Simulation summary

willemite-II Si3N4 | PBE | theoretical band gap: 4.14 eV [experiment: Si3N4 (γ, spinel, Fd-3m): band gap 5.05 eV]
CsZn2Al2 (I4/mmm) | PBE+D3(BJ) | volume: 24.2 Å³ per atom
Be3Mn (Pm-3m) | PET-OMat-S (machine-learned potential) | volume: 8.6 Å³ per atom
In3Al3As2Sb4 (Cm), +2.25% uniaxial strain along [001], other dimensions held | PBE | mean distance to the nearest neighbour: 2.689 Å | shortest distance from Al to its first shell of neighbours: 2.617 Å | longest distance from Al to its first shell of neighbours: 2.819 Å
Al3NP2 (P3m1) | PET-MAD-S 1.6 (machine-learned potential) | shear modulus (Hill average): 54.56 GPa | Young's modulus (Hill average): 137.9 GPa | elastic constant C11: 157.1 GPa | elastic constant C12: 54.33 GPa | elastic constant C13: 56.06 GPa | elastic constant C33: 242.6 GPa
Zr5Ge3 (P63/mcm), +1% uniaxial strain along [0001] | WC | density of states within about 0.4 eV of the Fermi level: 0.526 states/eV per atom
Li3Ti4Cr2O13 (C2/m) | PBE+U | theoretical gap between filled and empty bands at the mesh's k-points, which can be wider than the band gap (0 if under 0.1 eV): 0.00 eV
Li3NbS4 (P-43m) | r2SCAN | volume: 27.7 Å³ per atom